Simulation summary

1. Ca3WN3 [Cmcm]: DFT (r2SCAN) E_form -1.08 eV atom⁻¹
2. Na2GdOsO6 [C2/m]: DFT (r2SCAN) E_form -2.01 eV atom⁻¹